Calculated properties

TiV2O4 (Fd-3m, no. 227)
functional: Boltzmann equation in r2SCAN+U
off-diagonal share of the phonon thermal conductivity at room temperature in an r2SCAN+U BTE calculation: 2.00 %
mean relative phonon linewidth at room temperature (r2SCAN+U): 0.7 %

Y2AuSn (Amm2, no. 38)
functional: GGA-PBEsol
volume per atom: 25.1 Å^3/atom